Simulation summary

Ni7CoNSe15 [Cm] / DFT (r2SCAN) / bulk modulus: 76 GPa
strontium ruthenium oxide SrRu$_2$O$_8$ [I$\bar{4}$] / DFT (r2SCAN) / bulk modulus: 30 GPa
TiSi$_{39}$C$_{40}$ [Pm] / DFT (r2SCAN) / bulk modulus: 225 GPa
strontium molybdenum oxide Sr$_3$MoO$_6$ [P2$_1$/c] / DFT (r2SCAN) / bulk modulus: 103 GPa
lithium indium nitride Li$_9$In$_2$N$_5$ [P$\bar{1}$] / DFT (r2SCAN) / bulk modulus: 77 GPa
Ni$_{26}$IrPt$_4$AuGe$_{30}$BSb [Pm] / DFT (r2SCAN) / bulk modulus: 148 GPa
neodymium copper sulfide NdCuS$_2$ [P2$_1$/c] / DFT (r2SCAN) / bulk modulus: 81 GPa
Ca-Cu-Ga compound Ca$_4$Cu$_3$Ga [Amm2] / DFT (r2SCAN) / bulk modulus: 39 GPa
BaSc2TeSe2S [Cmcm] / DFT (r2SCAN) / bulk modulus: 57 GPa
lead tin oxide PbSnO$_3$ [Imma] / DFT (r2SCAN) / bulk modulus: 164 GPa
Ti$_2$Nb$_2$C$_3$As [P6$_3$/mmc] / DFT (PBEsol) / bulk modulus: 237 GPa
CuSi$_2$O$_5$ [P2/m] / r²SCAN+U+rVV10 / bulk modulus: 59 GPa
CaFeHfSb2(PO4)6 [R3] / r²SCAN+U / bulk modulus: 62 GPa
ilmenite CdTiO$_3$ / DFT (PBEsol) / bulk modulus: 167 GPa [measured: CdTiO3 (perovskite, Pnma): bulk modulus 212 GPa (isotropic aggregate)]
SrAg$_4$PdAl$_4$Si$_4$O$_{18}$ [I4$_1$/amd] / DFT (r2SCAN) / bulk modulus: 48 GPa
MgIn$_4$ON$_4$ [Imm2] / r²SCAN+rVV10 / bulk modulus: 136 GPa